compound; symmetry; system; functional; result
orthorhombic Pt₈Cu₃AgGa₄; Immm; pressure: 5 GPa; r2SCAN meta-GGA; "longest Cu–X distance (X = first-shell neighbor) 2.941 angstrom; relative volume variation -2.235 %"
orthorhombic KUCuS₃; Cmcm; ε_[001] = +0.5%, uniaxial; GGA-PBEsol; "longest Cu–X distance (X = first-shell neighbor) 2.341 angstrom; average lateral strain -0.110 %"
Cu2CoI4; Fmm2; +1.5% biaxial strain in the (001) plane; r2SCAN meta-GGA; "longest Cu–X distance (X = first-shell neighbor) 2.618 angstrom; out-of-plane strain normal to (001) -1.757 %"
orthorhombic Zr₃Fe₂Cu; Cmmm; +1% (001) biaxial strain; r2SCAN meta-GGA; "longest Cu–X distance (X = first-shell neighbor) 3.251 angstrom; out-of-plane strain normal to (001) -0.712 %"
orthorhombic Hf₂Ti₂PdCu; Cmmm; -1.2% (001) biaxial strain; r2SCAN meta-GGA; "longest Cu–X distance (X = first-shell neighbor) 3.058 angstrom; out-of-plane strain normal to (001) 1.392 %"
Sr4AgCu3; Pmm2; -0.5% uniaxial strain along [100]; r2SCAN meta-GGA; "longest Cu–X distance (X = first-shell neighbor) 2.681 angstrom; average lateral strain 0.182 %"
orthorhombic ZrCuAl; Imma; ε_[010] = +3%, uniaxial; r2SCAN meta-GGA; "longest Cu–X distance (X = first-shell neighbor) 2.584 angstrom; average lateral strain -0.590 %"
SrCuO2; Cmcm; at 10 GPa; r2SCAN meta-GGA; "longest Cu–X distance (X = first-shell neighbor) 1.930 angstrom; relative volume variation -8.701 %"
YSc3Pd8Cu4; Immm; +0.75% uniaxial strain along [001]; r2SCAN meta-GGA; "longest Cu–X distance (X = first-shell neighbor) 2.978 angstrom; average lateral strain -0.247 %"
triclinic C₁₀H₁₂Br₂CuN₄O₂; P-1; -; r2SCAN+D3(BJ); longest Cu–X distance (X = first-shell neighbor) 2.004 angstrom
orthorhombic Zr₃Ir₂Cu; Cmmm; ε_[001] = -1.5%, uniaxial; r2SCAN meta-GGA; "longest Cu–X distance (X = first-shell neighbor) 2.833 angstrom; average lateral strain 0.594 %"
orthorhombic Cu₂SnTe₃; Imm2; +1.5% (010) biaxial strain; r2SCAN meta-GGA; "longest Cu–X distance (X = first-shell neighbor) 2.601 angstrom; out-of-plane strain normal to (010) -1.023 %"
orthorhombic Y₄CoCuS₂; Amm2; -1.5% (001) biaxial strain; r2SCAN meta-GGA; "longest Cu–X distance (X = first-shell neighbor) 2.465 angstrom; out-of-plane strain normal to (001) 1.106 %"
orthorhombic HfTi₂Cu₄Si₄; Imm2; -0.5% (010) biaxial strain; r2SCAN meta-GGA; "longest Cu–X distance (X = first-shell neighbor) 2.480 angstrom; out-of-plane strain normal to (010) 0.454 %"
triclinic C₈H₂₀Cu₂I₂N₄S₄; P-1; -; HSE06+D3; longest Cu–X distance (X = first-shell neighbor) 2.301 angstrom
orthorhombic CoCu₄Al₇; Cmm2; pressure: 16 GPa; r2SCAN meta-GGA; "longest Cu–X distance (X = first-shell neighbor) 2.509 angstrom; relative volume variation -9.784 %"
orthorhombic Co₉Cu₅; Amm2; +1.2% (001) biaxial strain; GGA-PBEsol; "longest Cu–X distance (X = first-shell neighbor) 2.523 angstrom; out-of-plane strain normal to (001) -1.010 %"
orthorhombic CoNiFeCu; Pmm2; +3% (001) biaxial strain; GGA-PBEsol; "longest Cu–X distance (X = first-shell neighbor) 2.542 angstrom; out-of-plane strain normal to (001) -2.203 %"
triclinic Pd₂Cu₁₃; P-1; +3% (001) biaxial strain; r2SCAN meta-GGA; "longest Cu–X distance (X = first-shell neighbor) 2.841 angstrom; out-of-plane strain normal to (001) -3.863 %"
orthorhombic Pd₆AuCu₂Sn₃; Pmmm; -; r2SCAN meta-GGA; longest Cu–X distance (X = first-shell neighbor) 2.832 angstrom
orthorhombic TaW₃Cu₂; Cmmm; ε_[010] = +3%, uniaxial; r2SCAN meta-GGA; "longest Cu–X distance (X = first-shell neighbor) 3.214 angstrom; average lateral strain -0.787 %"
monoclinic Cu₄Al₂InBS₈; C2; -0.5% (001) biaxial strain; r2SCAN meta-GGA; "longest Cu–X distance (X = first-shell neighbor) 2.411 angstrom; out-of-plane strain normal to (001) 0.407 %"
monoclinic IrNi₄CuAl₄; Cm; +3% (100) biaxial strain; GGA-PBEsol; longest Cu–X distance (X = first-shell neighbor) 2.854 angstrom
monoclinic AgCu₂Al; Pm; ε_[010] = -1.2%, uniaxial; r2SCAN meta-GGA; "longest Cu–X distance (X = first-shell neighbor) 2.788 angstrom; average lateral strain 0.482 %"
orthorhombic CoRh₃Cu₄Al₈; Imm2; +1.5% (001) biaxial strain; r2SCAN meta-GGA; "longest Cu–X distance (X = first-shell neighbor) 2.916 angstrom; out-of-plane strain normal to (001) -0.739 %"
CuAlSSe; I212121; +1% biaxial strain in the (010) plane; HSE06 hybrid DFT; longest Cu–X distance (X = first-shell neighbor) 2.458 angstrom
orthorhombic Au₂CuAlTe₄; Aem2; pressure: 1 GPa; r2SCAN meta-GGA; "longest Cu–X distance (X = first-shell neighbor) 2.545 angstrom; relative volume variation -1.631 %"
CuGaO2; Pna21; -2.4% biaxial strain in the (010) plane; HSE06 hybrid DFT; "longest Cu–X distance (X = first-shell neighbor) 2.278 angstrom; out-of-plane strain normal to (010) 2.769 %"
triclinic Cu₂ZnGeS₃Te; P1; pressure: 4 GPa; HSE06 hybrid DFT; "longest Cu–X distance (X = first-shell neighbor) 2.557 angstrom; relative volume variation -5.265 %"
orthorhombic BaCu₂Bi₄; Cmmm; -; r2SCAN+D3(BJ); longest Cu–X distance (X = first-shell neighbor) 2.543 angstrom
Mn3CuAl4; Pmmm; +2.4% biaxial strain in the (001) plane; GGA-PBEsol; "longest Cu–X distance (X = first-shell neighbor) 2.974 angstrom; out-of-plane strain normal to (001) -1.339 %"
monoclinic CoCuInSb; P2/m; ε_[010] = +0.8%, uniaxial; r2SCAN meta-GGA; "longest Cu–X distance (X = first-shell neighbor) 2.712 angstrom; average lateral strain -0.232 %"